First-principles data

Task: estimate the transition-state theory on HSE06-D3(BJ)//r2SCAN+rVV10 result for the reaction aniline → NHPh* + H* (by N-H scission, opening one of the surface's Si-O bonds) on a-SiO<sub>2</sub> with an OH site density of 4.1 sites/nm² (surface cell area 1.45 nm², p = 10 Pa) (remark: r2SCAN+rVV10 missed its lab check on sticking probabilities; one patch of a glass that a learned potential made; the slab has a lower form; with estimated vibrations).
Answer: log10 of the rate constant of the reaction from the adsorbed state in s⁻¹ (250 °C) -5.7

Q: What does transition-state theory on optB88-vdW//r2SCAN+rVV10 give for the reaction [C5H7O2]* + MoCp2H2 → H* + [C5H7O2]MoH(C5H5)2 (MoCp2H2 = bis(cyclopentadienyl)dihydridomolybdenum) at a full inhibitor layer of acetylacetone (enol) (bound by Hacac + NH2* → C5H7O2* + NH3; 3.4 per nm²), less one molecule per cell, on amorphous Si3N4 with 4.3 NH2 and 4.3 NH per nm² (1.16 nm² cell, gas at 10 Pa) (remark: not checked against measurements; a higher saddle may lie on the way; a spectator ligand has slipped on or left its metal; an unconfirmed saddle; its edge-sharing tetrahedra may be unusually reactive; one patch of a glass that a learned potential made; the slab has a lower form; with estimated vibrations)?
A: The log10 of the rate constant of the reaction from the adsorbed state in s⁻¹ (250 °C) is -31.3.

Q: What does transition-state theory on optB88-vdW//r2SCAN+rVV10 give for the reaction Mo(NtBu)2(NMe2)2 → Mo(NtBu)(NMe2)2* + NtBu* (Mo(NtBu)2(NMe2)2 = bis(tert-butylimido)bis(dimethylamido)molybdenum) at a full inhibitor layer of ethanol (bound by EtOH → C2H5O* + ½ H2; 6.7 per nm²) on bare (110) face of tungsten (surface cell area 1.48 nm², p = 10 Pa) (remark: not checked against measurements; a structure isn't fully relaxed; from a constrained structure, not a true saddle; its electronic state is in doubt; the inhibitors move aside, over an unknown barrier; with estimated vibrations)?
A: The log10 of the rate constant of the reaction from the adsorbed state in s⁻¹ (250 °C) is -63.3.

Q: What does transition-state theory on optB88-vdW//r2SCAN+rVV10 give for the reaction [C6H4N3]* + MoO2Cl2 → Cl* + [C6H4N3]MoO2Cl at a full inhibitor layer of benzotriazole (bound by benzotriazole + OH* → C6H4N3* + H2O; 3.6 per nm²), less one molecule per cell, on a-Al<sub>2</sub>O<sub>3</sub> with an OH site density of 7.2 sites/nm² (surface cell area 1.11 nm², p = 10 Pa) (remark: not checked against measurements; from a constrained structure, not a true saddle; one patch of a glass that a learned potential made; the slab has a lower form; with estimated vibrations)?
A: The log10 of the rate constant of the reaction from the adsorbed state in s⁻¹ (400 °C) is -0.6.

Task: estimate the transition-state theory on rev-vdW-DF2//r2SCAN+rVV10 result for the reaction [C2H5O]* + Hf(NMe2)4 → NMe2* + [C2H5O]Hf(NMe2)3 (Hf(NMe2)4 = tetrakis(dimethylamido)hafnium) at a full inhibitor layer of ethanol (bound by EtOH → C2H5O* + ½ H2; 5.7 per nm²) on bare (0001) face of ruthenium (surface cell area 1.57 nm², p = 10 Pa) (remark: not checked against measurements; from a constrained structure, not a true saddle; the top may be a constrained point on the way into the layer; with estimated vibrations).
Answer: log10 of the rate constant of the reaction from the adsorbed state in s⁻¹ (250 °C) -8.6

Q: What does transition-state theory on rev-vdW-DF2//r2SCAN+rVV10 give for the reaction [C4H9S]* + Hf(NMe2)4 → NMe2* + [C4H9S]Hf(NMe2)3 (Hf(NMe2)4 = tetrakis(dimethylamido)hafnium) at a full inhibitor layer of butanethiol (bound by BuSH + OH* → C4H9S* + H2O; 3.3 per nm²) on a-HfO<sub>2</sub> with an OH site density of 6.7 sites/nm² (surface cell area 1.19 nm², p = 10 Pa) (remark: not checked against measurements; from a constrained structure, not a true saddle; one patch of a glass that a learned potential made; with estimated vibrations)?
A: The log10 of the rate constant of the reaction from the adsorbed state in s⁻¹ (250 °C) is -4.2.